Simulation summary

Q: What does PET-OMat-S (machine-learned potential) give for Ni_Cr in tetragonal Cr4AlCuS8 (I-4m2, no. 119) (1 in every 8 substituted)?
A: The substitution energy is 1.47 eV.

Q: What does r2SCAN meta-GGA give for Sb_Ge in alpha-germanium telluride (1 in every 16 substituted) (remark: doubtful)?
A: The substitution energy is 0.53 eV.

Q: What does DFT (PBEsol) give for O_N (site 2 of 3) in monoclinic Hf3CN2 (P2/m, no. 10) (1 in every 8 substituted)?
A: The substitution energy is -1.07 eV.

Task: estimate the DFT (PBE) result for Ti_In in orthorhombic InScYN3 (Imm2, no. 44) (1 in every 9 substituted).
Answer: substitution energy -3.26 eV

Task: estimate the DFT-LDA result for Ba substituting for Rb in RbBr (Immm) (under +3% of biaxial strain in the (110) plane, 1 in 16) (remark: doubtful: it includes the strain energy of another functional's geometry).
Answer: substitution energy 0.41 eV

Task: estimate the DFT (PBE) result for Sn_Nb in rhombohedral NbTaLi2O6 (R-3, no. 148) (1 in every 4 substituted) (remark: doubtful).
Answer: substitution energy 6.11 eV

Q: What does DFT (PBEsol) give for Sb substituting for As in LiAsF6 (R-3) (1 in 4)?
A: The substitution energy is -1.16 eV.

Task: estimate the SevenNet-0 (machine-learned potential) result for B_Ge (next to 2 Ge and 2 Si) in monoclinic Ge5Si (Cm, no. 8) (doped at 1 in 25, biaxially strained by +1% in the (001) plane).
Answer: substitution energy 0.86 eV

Task: estimate the DFT-LDA result for Sb substituting for Se (next to 3 Cr) in CrPtSe4 (P-3m1) (1 in 16) (remark: doubtful: it includes the strain energy of another functional's geometry).
Answer: substitution energy 0.78 eV

Task: estimate the DFT (PBE) result for Cu_Zn in rhombohedral zinc silicon nitride (R3m, no. 160) (1 in every 7 substituted).
Answer: substitution energy 1.50 eV

Task: estimate the DFT (PBEsol) result for Sb substituting for Te (site 2 of 3) in Cd5HgS3Te3 (P3m1) (1 in 9).
Answer: substitution energy 1.44 eV

Q: What does PBE+D3(BJ) give for As substituting for Se (site 1 of 3) in InGa3Se3S (P3m1) (1 in 12)?
A: The substitution energy is 1.43 eV.

Task: estimate the DFT (PBE) result for Se_As in rhombohedral Ga4P3As (R-3m, no. 166) (1 in every 4 substituted).
Answer: substitution energy 0.34 eV

Task: estimate the DFT (PBEsol) result for Hf_Zr (next to 3 C and 3 N) in trigonal Zr3CN2 (P-3m1, no. 164) (1 in every 12 substituted).
Answer: substitution energy -0.12 eV

Task: estimate the PET-OMat-S (machine-learned potential) result for Ga substituting for Si (site 1 of 2) in Ge3Si3N8 (C2) (1 in 6).
Answer: substitution energy 2.43 eV

Q: What does PET-OMAD-S (machine-learned potential) give for Nb_Ti in orthorhombic Ti2SeS (Imm2, no. 44) (1 in every 16 substituted)?
A: The substitution energy is 1.04 eV.

Task: estimate the r2SCAN meta-GGA result for Ge_Sb in Cr3Si-type Nb3Sb (1 in every 8 substituted).
Answer: substitution energy 0.19 eV

Q: What does r2SCAN meta-GGA give for Cd_Sn in rhombohedral SnIn3Au2 (R3m, no. 160) (1 in every 4 substituted) (remark: doubtful)?
A: The substitution energy is -0.25 eV.

Q: What does r2SCAN meta-GGA give for Pb_Sc in rhombohedral ScAuO2 (R-3m, no. 166) (1 in every 7 substituted) (remark: doubtful: it includes the strain energy of another functional's geometry)?
A: The substitution energy is 7.72 eV.

Task: estimate the PET-MAD-S 1.6 (machine-learned potential) result for Ge_As in tetragonal Cu3AsSe4 (I-42m, no. 121) (1 in every 4 substituted).
Answer: substitution energy -0.95 eV

Task: estimate the DFT (PBEsol) result for In_Zn (site 3 of 3) in trigonal Zn5Pd5YLa (P3m1, no. 156) (1 in every 15 substituted).
Answer: substitution energy 0.26 eV

Q: What does DFT (PBE) give for Hg_Zn in B3 zinc oxide (1 in every 16 substituted)?
A: The substitution energy is 2.79 eV.

Task: estimate the optB88-vdW result for Pb substituting for Ta (site 2 of 2) in Ta3NbC4 (Cmmm) (1 in 12) (remark: doubtful: it includes the strain energy of another functional's geometry).
Answer: substitution energy 8.16 eV

Task: estimate the PET-OMat-S (machine-learned potential) result for Sn_Ge in tetragonal WGeSi (P4/mmm, no. 123) (1 in every 8 substituted).
Answer: substitution energy 1.19 eV